Calculated properties

- InGaZnO$_4$ in a low-density amorphous state at 5.53 g/cm³, O atom (bonded to 1 In and 2 Zn at 1.85 to 2.03 Å), pristine structure from quench run 4: r2SCAN (remark: such values missed their lab check; a learned potential made the glass) C_Q (e²qQ/h) of ¹⁷O 4.94 MHz, asymmetry parameter of the nuclear quadrupole interaction 0.22